* AlN, silicon replacing aluminum complexed with interstitial nitrogen, charge -1, spin 1/2, about C1 symmetry, nucleus: Al with 5 N at 1.92 to 2.08 Å, 2.94 Å from the atom with the most spin: DD-PBE0 on HSE06 geometries (remark: this charge is never the stable one; the isotropic part lacks core polarization) a_iso(²⁷Al) 27.8 MHz, b(²⁷Al) = (A∥ − A_iso)/2 1.37 MHz
* theta-Al2O3 (C2/m, No. 12), hafnium replacing aluminum complexed with magnesium replacing aluminum, charge +1, spin 1/2, on the Al site with 6 O at a mean 1.93 Å and the Al site with 6 O at a mean 1.93 Å, about C1 symmetry, nucleus: Al with 6 O at 1.87 to 1.96 Å, 1.96 Å from the atom with the most spin: DD-PBE0 on HSE06 geometries (remark: HSE06, which gave the structure, may spread the hole too far; the isotropic part lacks core polarization) a_iso(²⁷Al) -15.9 MHz, b(²⁷Al) = (A∥ − A_iso)/2 1.18 MHz